compound & symmetry & case & functional & remark & result \\
\hline
GeRh & - & (001)-oriented film, approximately 10 Å thick, with Sb on the outermost Ge sites & PBE & - & DOS within ~0.2 eV of E$_F$ 0.508 states/eV per atom \\
Sb$_2$V & I4/mcm, tetragonal & (101) surface, 6.3-Å-thick slab & r2SCAN & doubtful & DOS within ~0.2 eV of E$_F$ 0.509 states/eV per atom; spin polarization near the Fermi level 15.40 %; largest single-site spin moment (m$_{max}$) 1.773 μ_B \\
Mo2Fe & Fmmm & - & PBE & - & DOS within ~0.2 eV of E$_F$ 0.689 states/eV per atom; mean Fermi speed 5.279 10⁵ m/s; spin polarization near the Fermi level 9.21 %; largest single-site spin moment (m$_{max}$) 2.313 μ_B \\
ordered Hf$_{0.5}$Zr$_{0.5}$N & P4/mmm, tetragonal & (110) surface, 6.9-Å-thick slab & PBE & - & DOS within ~0.2 eV of E$_F$ 0.333 states/eV per atom \\
Fe & Fm-3m, cubic & (001) surface, 8.5-Å-thick slab & r2SCAN & - & DOS within ~0.2 eV of E$_F$ 0.805 states/eV per atom; spin polarization near the Fermi level -65.66 %; largest single-site spin moment (m$_{max}$) 2.976 μ_B \\
AgZr$_2$ & - & (001)-oriented film, approximately 12 Å thick, with Hf on the outermost Zr sites & WC & - & DOS within ~0.2 eV of E$_F$ 1.461 states/eV per atom \\
fcc Cu & - & (110) surface, 6.3-Å-thick slab & r2SCAN+rVV10 & doubtful & DOS within ~0.2 eV of E$_F$ 0.266 states/eV per atom \\
BPTa$_2$ & R-3m, rhombohedral & (11-20) surface, 10.0-Å-thick slab & revPBE & - & DOS within ~0.2 eV of E$_F$ 0.352 states/eV per atom \\
pyrite-type PdSb$_2$ & - & (001) surface, 12.9-Å-thick slab & PBE & - & DOS within ~0.2 eV of E$_F$ 0.313 states/eV per atom \\
MoSi$_4$Ti & F222, orthorhombic & - & PW91 & - & DOS within ~0.2 eV of E$_F$ 0.357 states/eV per atom \\
ordered W$_{0.5}$Mo$_{0.5}$Si$_2$ & - & (100)-oriented film, approximately 8 Å in thickness, {001}-oriented with respect to the parent tetragonal axes & PBE & - & DOS within ~0.2 eV of E$_F$ 0.549 states/eV per atom \\
BeNi & - & (110)-oriented film, approximately 11 Å thick, with Zn on the outermost Be sites & PBE+SOC & - & DOS within ~0.2 eV of E$_F$ 0.305 states/eV per atom \\
H$_2$Lu & - & (111)-oriented film, approximately 14 Å thick, with Br on the outermost H sites & r2SCAN+D3(BJ) & - & DOS within ~0.2 eV of E$_F$ 0.134 states/eV per atom \\
CoFePt$_2$ & Pmmm, orthorhombic & - & BLYP & - & DOS within ~0.2 eV of E$_F$ 0.997 states/eV per atom; mean Fermi speed 3.098 10⁵ m/s; spin polarization near the Fermi level -62.39 %; largest single-site spin moment (m$_{max}$) 2.970 μ_B \\
Ta2Te & P4/nmm & sheet, 1 layer & rev-vdW-DF2 & - & DOS within ~0.2 eV of E$_F$ 0.756 states/eV per atom \\
AlCrMo & I4mm, tetragonal & - & PBE+rVV10L & - & DOS within ~0.2 eV of E$_F$ 0.882 states/eV per atom; mean Fermi speed 2.795 10⁵ m/s \\
MnP-type PdSi & Pnma & (010) surface, 6.8 Å film & PBEsol & - & DOS within ~0.2 eV of E$_F$ 0.319 states/eV per atom \\
Al$_4$CuRu & R-3m, rhombohedral & (11-20) surface, 8.1-Å-thick slab & LDA & - & DOS within ~0.2 eV of E$_F$ 0.469 states/eV per atom \\
L1₁-ordered CuPt & - & (10-10) surface, 4.7-Å-thick slab & PBE & - & DOS within ~0.2 eV of E$_F$ 0.919 states/eV per atom \\
CsCl-type TmZn & - & (110) surface, 4.9-Å-thick slab & r2SCAN & - & DOS within ~0.2 eV of E$_F$ 1.696 states/eV per atom; spin polarization near the Fermi level -66.00 %; largest single-site spin moment (m$_{max}$) 1.406 μ_B \\
GaSn & I-4m2, tetragonal & (100) surface, 16.6-Å-thick slab & PBE & - & DOS within ~0.2 eV of E$_F$ 0.449 states/eV per atom \\
Ta2NbC3 & P-62m & (10-11) surface, 10.0 Å film & r2SCAN & - & DOS within ~0.2 eV of E$_F$ 0.335 states/eV per atom \\
Au$_3$Bi & Pmmn, orthorhombic & - & PBEsol & doubtful & DOS within ~0.2 eV of E$_F$ 0.429 states/eV per atom \\
fcc Co & - & (001) surface, 5.2-Å-thick slab & LDA & - & DOS within ~0.2 eV of E$_F$ 1.643 states/eV per atom; spin polarization near the Fermi level -78.78 %; largest single-site spin moment (m$_{max}$) 1.812 μ_B \\
AuCoGeSi & Pmn2$_1$, orthorhombic & (100) surface, 5.4-Å-thick slab & RPBE & - & DOS within ~0.2 eV of E$_F$ 0.639 states/eV per atom \\
GeIr & Pnma, orthorhombic & - & r2SCAN+SOC & - & DOS within ~0.2 eV of E$_F$ 0.519 states/eV per atom \\
LiZn & Pm-3m, cubic & - & revPBE & - & DOS within ~0.2 eV of E$_F$ 0.303 states/eV per atom; mean Fermi speed 10.54 10⁵ m/s \\
C49 Si$_2$Ti & - & (001) surface, 8.8-Å-thick slab & revPBE & - & DOS within ~0.2 eV of E$_F$ 0.334 states/eV per atom \\
Cu$_4$Zn & I4/m, tetragonal & (110) surface, 12.3-Å-thick slab & r2SCAN+D4 & - & DOS within ~0.2 eV of E$_F$ 0.304 states/eV per atom \\
LaY & P3m1, trigonal & (11-20) surface, 7.4-Å-thick slab & r2SCAN & - & DOS within ~0.2 eV of E$_F$ 1.717 states/eV per atom \\
PSn & I4mm, tetragonal & - & optB86b-vdW & - & DOS within ~0.2 eV of E$_F$ 0.262 states/eV per atom; mean Fermi speed 12.97 10⁵ m/s \\
O$_8$TiVW$_2$ & Cmmm, orthorhombic & (010) surface, 6.9-Å-thick slab & PBE & doubtful & DOS within ~0.2 eV of E$_F$ 0.824 states/eV per atom \\